Calculations on the (100) surface of ordered InP0.6Sb0.4 [Imm2, #44] (8.6 Å film) with DFT (PBEsol) yield an ionization potential of 4.95 eV.
Calculations on an isolated sheet of ordered In0.5Ga0.5Se [P-3m1, #164] (4 layers) with PBE+D3(BJ) yield an ionization potential of 5.11 eV.
With DFT-LDA, we obtain for an isolated sheet of GeSb2Te4 [R3m, #160] (1 layer) (remark: doubtful) an ionization potential of 4.82 eV.
Calculations on the (001) surface of BiS2 [C2/m, #12] (13.2 Å film) with WC yield an ionization potential of 4.91 eV.
With DFT (PBEsol), we obtain for the (11-20) surface of ordered AlP0.5As0.5 [R3m, #160] (7.9 Å film) an ionization potential of 5.57 eV.
Calculations on the (11-20) surface of GaAlNP [P3m1, #156] (10.6 Å film) with RPBE yield an ionization potential of 4.84 eV.
Calculations on an isolated sheet of ordered InSe0.5S0.5 [R3m, #160] (4 layers) with PBE+D3(BJ) (remark: doubtful) yield an ionization potential of 5.91 eV.
Measurements on LiF (Fm-3m) find an ionisation energy of 12 eV (photoemission threshold, Eg + Ea). Calculations on the (110) surface of LiF (10.1 Å film) with r2SCAN meta-GGA yield an ionization potential of 7.56 eV.